Relaxed structures from a DFT study of the reaction O-SiH(NMe2)2* + MeOH → O-SiH(NMe2)(OMe)* + HNMe2 (co-reactant's ligand exchange; following O-H* + SiH(NMe2)3 → O-SiH(NMe2)2* + HNMe2; the grafted Si is bonded to one O of the surface) on α-cristobalite SiO2(101) with 4.9 single silanols per nm²

They can include metastable forms, forms that only their symmetry keeps from distorting, and reference structures, such as a clean host or a free molecule. Many lattices were held, and may come from another functional. Learned potentials proposed many of the starting structures, and made any amorphous part.

A slab (3 C, 25 H, 1 N, 65 O and 33 Si atoms), relaxed in r2SCAN+rVV10 with the first 40 atoms held:
127
Lattice="12.8567 0 0 -2.0524 12.6918 0 0 0 25" pbc="T T F"
H 7.08 2.814 6
H 3.353 5.987 6
H -0.375 9.16 6
H 8.755 12.333 6
H 1.73 0.184 6.474
H 10.859 3.357 6.474
H 7.132 6.53 6.474
H 3.405 9.703 6.474
O 5.86 1.102 7.332
O 2.133 4.275 7.332
O 11.262 7.448 7.332
O 7.535 10.621 7.332
Si 6.589 2.542 7.355
Si 2.862 5.715 7.355
Si -0.866 8.888 7.355
Si 8.264 12.061 7.355
Si 2.254 0.295 7.843
O 9.267 0.518 7.774
Si 11.383 3.467 7.843
O 5.539 3.691 7.774
Si 7.656 6.64 7.843
O 1.812 6.864 7.774
Si 3.929 9.813 7.843
O 10.941 10.037 7.774
O 0 2.816 7.898
O 9.129 5.989 7.898
O 5.402 9.162 7.898
O 1.675 12.335 7.898
Si 5.232 0.017 8.345
O 2.383 1.84 8.29
Si 1.505 3.19 8.345
O 11.512 5.013 8.29
Si 10.634 6.363 8.345
O 7.785 8.186 8.29
Si 6.907 9.536 8.345
O 4.058 11.358 8.29
O 7.806 2.577 8.414
O 4.078 5.75 8.414
O 0.351 8.923 8.414
O 9.481 12.096 8.414
Si 9.109 1.721 8.847
Si 5.38 4.891 8.847
Si 10.774 11.237 8.849
O 10.408 2.679 8.865
O 6.679 5.85 8.865
Si 1.652 8.066 8.859
O 2.956 9.021 8.865
O -0.773 12.186 8.869
O 5.238 0.645 9.831
O 1.552 3.827 9.826
O 10.681 7.011 9.819
O 6.896 10.179 9.83
O 8.943 1.144 10.348
O 5.208 4.281 10.333
O 10.504 10.659 10.331
O 1.475 7.504 10.366
O 0.149 2.117 11.229
O 9.214 5.341 11.205
Si 4.612 0.399 11.297
Si 0.901 3.551 11.272
Si 10.012 6.75 11.255
O 5.495 8.533 11.307
Si 6.288 9.943 11.306
O 1.822 11.655 11.319
O -0.142 4.739 11.607
O 8.992 7.948 11.6
O 3.589 1.6 11.653
O 5.29 11.146 11.715
Si 11.082 10.816 11.834
Si 9.467 1.376 11.862
Si 5.704 4.509 11.856
Si 1.952 7.687 11.908
O -0.306 10.166 11.886
O 10.925 0.74 12.108
O 7.177 3.891 12.118
O 3.429 7.071 12.136
O 9.593 2.944 12.226
O 5.825 6.078 12.194
O -1.625 12.372 12.246
Si 8.721 4.296 12.345
O 2.051 9.238 12.347
O 5.815 0.478 12.38
Si 12.482 1.073 12.362
O 2.05 3.582 12.411
O 11.169 6.741 12.387
Si 4.977 7.44 12.392
O 7.491 9.963 12.386
Si 1.172 10.602 12.382
Si -0.368 5.873 12.743
O 8.411 0.64 12.838
Si 3.385 2.745 12.786
O 4.663 3.742 12.826
O 0.907 6.862 12.837
Si 8.785 9.07 12.751
O 10.082 10.032 12.842
Si 5.087 12.338 12.785
O -0.145 1.749 13.829
O 8.936 4.974 13.816
O 1.069 11.263 13.839
O 5.188 8.007 13.898
H 9.85 4.952 14.14
H 0.747 1.655 14.193
O 3.093 2.111 14.248
O -0.73 5.153 14.162
H 6.103 8.159 14.175
O 8.422 8.343 14.164
H -0.351 4.279 14.315
H 8.749 7.444 14.288
O 4.861 11.756 14.28
H 6.705 2.325 14.425
H 1.792 11.252 14.526
H 3.799 1.577 14.659
H 3.791 9.489 15.089
C 6.225 2.226 15.403
O 5.428 1.027 15.451
H 5.558 3.074 15.555
Si 4.088 12.247 15.624
H 2.155 9.168 15.677
C 3.079 9.721 15.881
N 2.786 11.16 15.914
H 6.987 2.215 16.189
H 5.086 12.334 16.711
H 3.484 9.368 16.839
H 0.874 10.976 16.761
C 1.816 11.497 16.962
H 1.619 12.569 16.966
H 2.172 11.196 17.957

A slab (3 C, 25 H, 1 N, 65 O and 33 Si atoms), relaxed in r2SCAN+rVV10 with the first 40 atoms held:
127
Lattice="12.8567 0 0 -2.0524 12.6918 0 0 0 25" pbc="T T F"
H 7.08 2.814 6
H 3.353 5.987 6
H -0.375 9.16 6
H 8.755 12.333 6
H 1.73 0.184 6.474
H 10.859 3.357 6.474
H 7.132 6.53 6.474
H 3.405 9.703 6.474
O 5.86 1.102 7.332
O 2.133 4.275 7.332
O 11.262 7.448 7.332
O 7.535 10.621 7.332
Si 6.589 2.542 7.355
Si 2.862 5.715 7.355
Si -0.866 8.888 7.355
Si 8.264 12.061 7.355
Si 2.254 0.295 7.843
O 9.267 0.518 7.774
Si 11.383 3.467 7.843
O 5.539 3.691 7.774
Si 7.656 6.64 7.843
O 1.812 6.864 7.774
Si 3.929 9.813 7.843
O 10.941 10.037 7.774
O 0 2.816 7.898
O 9.129 5.989 7.898
O 5.402 9.162 7.898
O 1.675 12.335 7.898
Si 5.232 0.017 8.345
O 2.383 1.84 8.29
Si 1.505 3.19 8.345
O 11.512 5.013 8.29
Si 10.634 6.363 8.345
O 7.785 8.186 8.29
Si 6.907 9.536 8.345
O 4.058 11.358 8.29
O 7.806 2.577 8.414
O 4.078 5.75 8.414
O 0.351 8.923 8.414
O 9.481 12.096 8.414
Si 9.109 1.721 8.848
Si 5.38 4.891 8.847
Si 10.774 11.237 8.848
O 10.408 2.679 8.865
O 6.68 5.85 8.865
Si 1.651 8.066 8.859
O 2.955 9.021 8.865
O -0.773 12.186 8.869
O 5.241 0.646 9.831
O 1.549 3.824 9.828
O 10.679 7.01 9.819
O 6.898 10.179 9.83
O 8.943 1.143 10.348
O 5.207 4.281 10.333
O 10.501 10.657 10.329
O 1.475 7.504 10.366
O 0.138 2.12 11.232
O 9.211 5.34 11.206
Si 4.606 0.397 11.294
Si 0.897 3.55 11.273
Si 10.009 6.749 11.255
O 5.492 8.531 11.302
Si 6.286 9.941 11.303
O 1.811 11.655 11.305
O 3.587 1.6 11.649
O -0.142 4.743 11.609
O 8.988 7.947 11.599
O 5.287 11.146 11.707
Si 11.077 10.816 11.832
Si 9.46 1.374 11.865
Si 5.7 4.509 11.857
Si 1.95 7.691 11.908
O -0.311 10.164 11.887
O 10.918 0.738 12.117
O 7.173 3.893 12.122
O 3.425 7.074 12.141
O 9.586 2.942 12.229
O 5.821 6.079 12.195
O -1.629 12.372 12.241
Si 8.717 4.296 12.347
O 2.049 9.242 12.344
O 5.804 0.467 12.384
Si 12.476 1.072 12.364
O 2.045 3.577 12.414
O 11.165 6.741 12.388
Si 4.975 7.442 12.391
O 7.485 9.96 12.388
Si 1.168 10.606 12.375
Si -0.37 5.877 12.744
O 8.401 0.637 12.837
Si 3.382 2.742 12.785
O 4.659 3.741 12.824
O 0.903 6.869 12.837
Si 8.782 9.069 12.75
O 10.076 10.034 12.84
Si 5.081 12.33 12.783
O -0.145 1.742 13.833
O 8.935 4.976 13.817
O 1.072 11.277 13.827
O 5.19 8.012 13.895
H 9.85 4.955 14.138
H 0.75 1.649 14.191
O 3.094 2.104 14.246
O -0.731 5.16 14.165
H 6.105 8.167 14.171
O 8.424 8.341 14.164
H -0.342 4.291 14.325
H 8.744 7.438 14.284
O 4.857 11.736 14.274
H 6.549 2.355 14.356
H 1.792 11.242 14.519
H 3.796 1.563 14.653
H 3.781 9.453 15.086
C 6.234 2.18 15.388
O 5.424 0.993 15.462
H 2.132 9.141 15.644
Si 4.081 12.21 15.622
H 5.626 3.022 15.72
C 3.056 9.686 15.867
N 2.774 11.127 15.902
H 7.115 2.093 16.031
H 0.858 10.941 16.736
H 5.079 12.284 16.71
H 3.442 9.324 16.83
C 1.795 11.469 16.938
H 1.592 12.541 16.928
H 2.143 11.182 17.94

A slab (3 C, 25 H, 1 N, 65 O and 33 Si atoms), relaxed in r2SCAN+rVV10 with the first 40 atoms held:
127
Lattice="12.8567 0 0 -2.0524 12.6918 0 0 0 25" pbc="T T F"
H 7.08 2.814 6
H 3.353 5.987 6
H -0.375 9.16 6
H 8.755 12.333 6
H 1.73 0.184 6.474
H 10.859 3.357 6.474
H 7.132 6.53 6.474
H 3.405 9.703 6.474
O 5.86 1.102 7.332
O 2.133 4.275 7.332
O 11.262 7.448 7.332
O 7.535 10.621 7.332
Si 6.589 2.542 7.355
Si 2.862 5.715 7.355
Si -0.866 8.888 7.355
Si 8.264 12.061 7.355
Si 2.254 0.295 7.843
O 9.267 0.518 7.774
Si 11.383 3.467 7.843
O 5.539 3.691 7.774
Si 7.656 6.64 7.843
O 1.812 6.864 7.774
Si 3.929 9.813 7.843
O 10.941 10.037 7.774
O 0 2.816 7.898
O 9.129 5.989 7.898
O 5.402 9.162 7.898
O 1.675 12.335 7.898
Si 5.232 0.017 8.345
O 2.383 1.84 8.29
Si 1.505 3.19 8.345
O 11.512 5.013 8.29
Si 10.634 6.363 8.345
O 7.785 8.186 8.29
Si 6.907 9.536 8.345
O 4.058 11.358 8.29
O 7.806 2.577 8.414
O 4.078 5.75 8.414
O 0.351 8.923 8.414
O 9.481 12.096 8.414
Si 9.109 1.721 8.847
Si 5.38 4.891 8.848
Si 10.773 11.236 8.848
O 10.409 2.679 8.864
O 6.679 5.851 8.865
Si 1.651 8.066 8.859
O 2.955 9.02 8.865
O -0.773 12.185 8.869
O 5.251 0.637 9.833
O 1.555 3.818 9.832
O 10.68 7.012 9.818
O 6.888 10.179 9.832
O 8.944 1.144 10.346
O 5.207 4.284 10.333
O 10.496 10.656 10.327
O 1.471 7.508 10.368
O 0.145 2.108 11.231
O 9.212 5.336 11.197
Si 4.606 0.387 11.289
Si 0.906 3.538 11.278
Si 10.01 6.744 11.254
O 5.491 8.531 11.31
Si 6.282 9.943 11.309
O 1.807 11.646 11.298
O 3.586 1.594 11.623
O -0.134 4.729 11.612
O 8.988 7.94 11.6
O 5.284 11.143 11.731
Si 11.074 10.808 11.831
Si 9.462 1.377 11.862
Si 5.701 4.506 11.858
Si 1.946 7.684 11.91
O -0.314 10.156 11.875
O 10.918 0.735 12.11
O 7.175 3.89 12.113
O 3.422 7.068 12.135
O 9.593 2.945 12.226
O 5.818 6.076 12.202
O -1.63 12.363 12.245
Si 8.718 4.296 12.342
O 5.791 0.46 12.392
Si 12.477 1.064 12.362
O 2.05 3.555 12.425
O 11.168 6.73 12.383
Si 4.971 7.438 12.393
O 2.043 9.234 12.36
O 7.488 9.958 12.386
Si 1.163 10.597 12.367
Si -0.369 5.864 12.744
O 8.398 0.647 12.831
Si 3.394 2.719 12.777
O 4.66 3.732 12.819
O 0.902 6.858 12.839
Si 8.78 9.062 12.752
O 10.078 10.023 12.84
Si 5.078 12.341 12.795
O -0.146 1.734 13.832
O 8.934 4.984 13.808
O 1.07 11.29 13.813
O 5.168 8.01 13.901
H 9.844 4.951 14.141
H 0.743 1.623 14.196
O 3.14 2.044 14.227
O -0.731 5.146 14.164
H 6.078 8.174 14.184
O 8.419 8.335 14.165
H -0.354 4.271 14.317
H 8.729 7.428 14.281
O 4.876 11.786 14.299
H 1.698 11.106 14.543
H 3.827 1.436 14.576
H 6.781 1.878 14.578
H 3.536 9.035 15.247
H 5.575 2.904 15.35
C 6.2 2.017 15.491
Si 4.051 11.991 15.679
N 5.342 0.851 15.752
O 2.812 10.919 15.795
C 3.021 9.523 16.077
H 2.039 9.072 16.223
H 6.893 2.217 16.321
H 3.904 1.965 16.81
H 4.988 11.731 16.794
C 4.52 1.071 16.952
H 3.609 9.409 16.992
H 3.856 0.22 17.113
H 5.131 1.222 17.854

A slab (3 C, 25 H, 1 N, 65 O and 33 Si atoms), relaxed in r2SCAN+rVV10 with the first 40 atoms held:
127
Lattice="12.8567 0 0 -2.0524 12.6918 0 0 0 25" pbc="T T F"
H 7.08 2.814 6
H 3.353 5.987 6
H -0.375 9.16 6
H 8.755 12.333 6
H 1.73 0.184 6.474
H 10.859 3.357 6.474
H 7.132 6.53 6.474
H 3.405 9.703 6.474
O 5.86 1.102 7.332
O 2.133 4.275 7.332
O 11.262 7.448 7.332
O 7.535 10.621 7.332
Si 6.589 2.542 7.355
Si 2.862 5.715 7.355
Si -0.866 8.888 7.355
Si 8.264 12.061 7.355
Si 2.254 0.294 7.843
O 9.266 0.518 7.774
Si 11.383 3.467 7.843
O 5.539 3.691 7.774
Si 7.656 6.64 7.843
O 1.812 6.864 7.774
Si 3.929 9.813 7.843
O 10.942 10.037 7.774
O 0 2.816 7.898
O 9.129 5.989 7.898
O 5.402 9.162 7.898
O 1.675 12.335 7.898
Si 5.232 0.017 8.345
O 2.383 1.84 8.29
Si 1.505 3.19 8.345
O 11.512 5.013 8.29
Si 10.634 6.363 8.345
O 7.785 8.186 8.29
Si 6.907 9.536 8.345
O 4.058 11.358 8.29
O 7.806 2.577 8.414
O 4.078 5.75 8.414
O 0.351 8.923 8.414
O 9.48 12.096 8.414
Si 9.109 1.72 8.848
Si 5.38 4.892 8.848
Si 10.774 11.237 8.848
O 10.408 2.678 8.866
O 6.679 5.851 8.866
Si 1.652 8.066 8.859
O 2.956 9.021 8.866
O -0.774 12.187 8.869
O 5.241 0.646 9.831
O 1.552 3.825 9.829
O 10.679 7.012 9.82
O 6.899 10.182 9.829
O 8.942 1.136 10.345
O 5.209 4.284 10.334
O 10.505 10.654 10.328
O 1.476 7.504 10.365
O 0.147 2.123 11.238
O 9.22 5.343 11.215
Si 4.618 0.403 11.299
Si 0.905 3.553 11.277
Si 10.016 6.753 11.26
O 5.505 8.532 11.309
Si 6.295 9.944 11.305
O 1.828 11.659 11.324
O -0.132 4.746 11.615
O 8.997 7.95 11.61
O 3.597 1.603 11.655
O 5.292 11.145 11.714
Si 11.091 10.815 11.828
Si 9.472 1.369 11.858
Si 5.711 4.51 11.856
Si 1.961 7.69 11.904
O -0.297 10.162 11.877
O 10.929 0.729 12.101
O 7.183 3.888 12.114
O 3.436 7.07 12.128
O 9.6 2.938 12.214
O 5.834 6.079 12.196
O -1.612 12.372 12.231
Si 8.727 4.289 12.345
O 2.064 9.241 12.34
O 5.823 0.48 12.38
Si 12.485 1.066 12.36
O 2.055 3.579 12.417
O 11.177 6.747 12.387
Si 4.984 7.439 12.391
O 7.499 9.971 12.384
Si 1.178 10.6 12.379
Si -0.359 5.884 12.746
O 8.419 0.636 12.839
Si 3.393 2.747 12.79
O 4.67 3.746 12.827
O 0.917 6.871 12.839
Si 8.792 9.08 12.754
O 10.092 10.037 12.841
Si 5.094 12.336 12.784
O -0.148 1.723 13.837
O 8.941 4.948 13.824
O 1.063 11.249 13.84
O 5.183 8.007 13.9
H 9.856 4.929 14.146
H 0.741 1.622 14.203
O -0.724 5.175 14.172
H 6.095 8.162 14.183
O 8.423 8.369 14.174
O 3.114 2.113 14.254
H 8.787 7.49 14.331
O 4.866 11.752 14.278
H 6.656 2.362 14.358
H -0.306 4.326 14.356
H 1.792 11.261 14.52
H 3.832 1.597 14.666
H 3.774 9.493 15.121
O 5.46 1.044 15.448
C 6.276 2.229 15.374
H 5.65 3.082 15.633
Si 4.101 12.256 15.622
H 2.13 9.202 15.702
C 3.06 9.744 15.906
N 2.786 11.188 15.918
H 7.115 2.167 16.074
H 5.103 12.334 16.706
H 0.866 11.042 16.752
H 3.454 9.398 16.87
H 1.627 12.63 16.933
C 1.813 11.555 16.951
H 2.155 11.269 17.955

A slab (3 C, 25 H, 1 N, 65 O and 33 Si atoms), relaxed in r2SCAN+rVV10 with the first 40 atoms held:
127
Lattice="12.8567 0 0 -2.0524 12.6918 0 0 0 25" pbc="T T F"
H 7.08 2.814 6
H 3.353 5.987 6
H -0.375 9.16 6
H 8.755 12.333 6
H 1.73 0.184 6.474
H 10.859 3.357 6.474
H 7.132 6.53 6.474
H 3.405 9.703 6.474
O 5.86 1.102 7.332
O 2.133 4.275 7.332
O 11.262 7.448 7.332
O 7.535 10.621 7.332
Si 6.589 2.542 7.355
Si 2.862 5.715 7.355
Si -0.866 8.888 7.355
Si 8.264 12.061 7.355
Si 2.254 0.294 7.843
O 9.266 0.518 7.774
Si 11.383 3.467 7.843
O 5.539 3.691 7.774
Si 7.656 6.64 7.843
O 1.812 6.864 7.774
Si 3.929 9.813 7.843
O 10.942 10.037 7.774
O 0 2.816 7.898
O 9.129 5.989 7.898
O 5.402 9.162 7.898
O 1.675 12.335 7.898
Si 5.232 0.017 8.345
O 2.383 1.84 8.29
Si 1.505 3.19 8.345
O 11.512 5.013 8.29
Si 10.634 6.363 8.345
O 7.785 8.186 8.29
Si 6.907 9.536 8.345
O 4.058 11.358 8.29
O 7.806 2.577 8.414
O 4.078 5.75 8.414
O 0.351 8.923 8.414
O 9.48 12.096 8.414
Si 9.109 1.722 8.849
Si 5.379 4.893 8.85
O 10.41 2.678 8.866
O 6.68 5.85 8.865
Si 1.65 8.065 8.858
O 2.954 9.02 8.866
Si 10.775 11.237 8.85
O -0.773 12.188 8.869
O 5.248 0.634 9.834
O 1.549 3.825 9.83
O 10.675 7.021 9.815
O 6.894 10.174 9.832
O 5.206 4.294 10.34
O 10.522 10.661 10.336
O 8.939 1.153 10.352
O 1.457 7.491 10.356
O 0.135 2.129 11.239
O 9.204 5.354 11.194
Si 9.998 6.766 11.249
Si 4.609 0.413 11.295
Si 0.891 3.561 11.274
O 5.462 8.553 11.318
Si 6.268 9.954 11.304
O 1.802 11.679 11.358
O 3.591 1.628 11.611
O -0.149 4.751 11.608
O 8.978 7.965 11.592
O 5.281 11.18 11.682
Si 11.07 10.827 11.85
Si 9.451 1.392 11.87
Si 5.696 4.534 11.865
Si 1.939 7.682 11.895
O -0.32 10.174 11.951
O 10.908 0.755 12.124
O 7.168 3.918 12.126
O 3.409 7.053 12.112
O 9.578 2.96 12.233
O 5.812 6.103 12.207
Si 8.713 4.32 12.344
O 2.05 9.239 12.303
O -1.637 12.387 12.252
O 5.795 0.497 12.396
Si 12.466 1.085 12.369
O 2.038 3.586 12.421
O 11.154 6.755 12.38
Si 4.944 7.455 12.402
O 7.463 9.969 12.394
Si 1.174 10.595 12.4
Si -0.384 5.889 12.74
O 8.395 0.655 12.844
Si 3.385 2.754 12.759
O 4.651 3.759 12.828
O 0.89 6.876 12.834
Si 8.762 9.079 12.752
O 10.05 10.055 12.842
Si 5.075 12.347 12.777
O -0.161 1.756 13.84
O 8.943 5.012 13.807
O 5.099 8.022 13.91
O 1.09 11.189 13.894
H 9.86 4.995 14.123
H 0.741 1.686 14.183
O 3.11 2.053 14.203
O -0.758 5.17 14.158
H 5.992 8.224 14.216
O 8.424 8.345 14.165
O 4.834 11.723 14.249
H -0.369 4.302 14.32
H 8.706 7.427 14.261
H 1.846 11.572 14.373
H 3.723 1.351 14.475
H 7.471 2.677 14.668
H 5.786 2.379 15.123
C 6.809 2.412 15.504
O 2.759 12.627 15.52
Si 4.396 12.368 15.684
H 9.281 1.345 15.834
N 7.184 1.141 16.106
H 6.87 3.217 16.246
H 2.981 0.032 16.442
C 8.544 1.14 16.624
C 4.028 0.192 16.702
H 4.663 11.366 16.727
H 4.175 1.224 17.032
H 8.783 0.171 17.07
H 8.655 1.907 17.4
H 2.254 12.199 17.507
